1. LaSnGe (Cmcm): DFT-r2SCAN avg. Bader charge (La) 1.40 e, avg. Bader charge (Sn) -0.45 e, avg. Bader charge (Ge) -0.96 e
2. AlInLiBr5 (C2/c): r2SCAN+rVV10 avg. Bader charge (Li) 0.91 e, avg. Bader charge (In) 0.76 e, avg. Bader charge (Al) 2.36 e, avg. Bader charge (Br) -0.81 e
3. Cd4RbAs3 (R-3m): r2SCAN+rVV10 avg. Bader charge (Rb) 0.76 e, avg. Bader charge (Cd) 0.51 e, avg. Bader charge (As) -0.94 e
4. Al2MnHf (Cmcm): DFT-r2SCAN avg. Bader charge (Hf) 1.31 e, avg. Bader charge (Mn) -1.71 e, avg. Bader charge (Al) 0.20 e
5. MgCs2I3Br (Immm): r2SCAN+rVV10 avg. Bader charge (Cs) 0.83 e, avg. Bader charge (Mg) 1.70 e, avg. Bader charge (I) -0.82 e, avg. Bader charge (Br) -0.88 e
6. ZnRh3CaSi (P-6m2): DFT-r2SCAN avg. Bader charge (Ca) 1.45 e, avg. Bader charge (Rh) -0.81 e, avg. Bader charge (Zn) 0.21 e, avg. Bader charge (Si) 0.78 e
7. C8H8I2NO2Rh (P-1): r2SCAN+rVV10 avg. Bader charge (N) -1.36 e, avg. Bader charge (H) 0.11 e, avg. Bader charge (Rh) 0.42 e, avg. Bader charge (C) 0.42 e, avg. Bader charge (O) -1.20 e, avg. Bader charge (I) -0.45 e
8. IrPbTlO4 (Imma): DFT-r2SCAN avg. Bader charge (Tl) 0.76 e, avg. Bader charge (Pb) 1.56 e, avg. Bader charge (Ir) 1.78 e, avg. Bader charge (O) -1.02 e
9. Sn5Fe4ZnCu10S20 (I-42m): DFT-r2SCAN avg. Bader charge (Cu) 0.55 e, avg. Bader charge (Zn) 0.95 e, avg. Bader charge (Fe) 1.05 e, avg. Bader charge (Sn) 1.49 e, avg. Bader charge (S) -0.90 e
10. CoHfSc2 (Pnma): DFT-r2SCAN avg. Bader charge (Sc) 1.29 e, avg. Bader charge (Hf) 0.03 e, avg. Bader charge (Co) -2.62 e
11. SnAgPr (P63mc): DFT-r2SCAN avg. Bader charge (Pr) 1.49 e, avg. Bader charge (Ag) -0.69 e, avg. Bader charge (Sn) -0.81 e
12. Cs2TeS2 (Cmc21): r2SCAN+rVV10 avg. Bader charge (Cs) 0.78 e, avg. Bader charge (Te) 0.37 e, avg. Bader charge (S) -0.97 e
13. PtRu2Nb (P4/mmm): DFT-r2SCAN avg. Bader charge (Nb) 1.48 e, avg. Bader charge (Ru) -0.25 e, avg. Bader charge (Pt) -0.98 e
14. IrRuNi2 (Cm): DFT-r2SCAN avg. Bader charge (Ni) 0.13 e, avg. Bader charge (Ru) 0.10 e, avg. Bader charge (Ir) -0.36 e
15. Ba3AgNbS6 (R-3c): r2SCAN+rVV10 avg. Bader charge (Ag) 0.49 e, avg. Bader charge (Ba) 1.48 e, avg. Bader charge (Nb) 2.11 e, avg. Bader charge (S) -1.17 e
16. Pt9Pd2Ru (P4/mmm): DFT-r2SCAN avg. Bader charge (Ru) 0.61 e, avg. Bader charge (Pd) 0.17 e, avg. Bader charge (Pt) -0.10 e